DFT results

| Formula | System | Functional | Largest eigenvalue of the on-site force-constant matrix (all other atoms held fixed) [eV/Å²] | on-site force constant along the intermediate principal axis (all other atoms fixed) [eV/Å²] | Smallest eigenvalue of the on-site force-constant matrix with all other atoms held fixed [eV/Å²] |
|---|---|---|---|---|---|
| AlN (aluminium nitride) | (Si_Al–B_Al) defect complex, charge 0, C1 symmetry, atom: the defect's Si, with 4 N as neighbours | r²SCAN | 40.3 | 29.2 | 28.5 |